harmonic transition-state theory on optB88-vdW//rev-vdW-DF2 gives the Si(CH3)2(OH)* fragmentation step giving Si(CH3)2* + OH* on an Mo(110) slab (remark: the same calculation in rev-vdW-DF2 missed its lab check on barriers) a log10 of the forward rate constant in s⁻¹ (200 °C) of 8.6, a log10 of the forward rate constant in s⁻¹ (300 °C) of 9.5, a log10 of the forward rate constant in s⁻¹ (400 °C) of 10.1 and a log10 of the backward rate constant in s⁻¹ (300 °C, per site at unit coverages) of 7.5.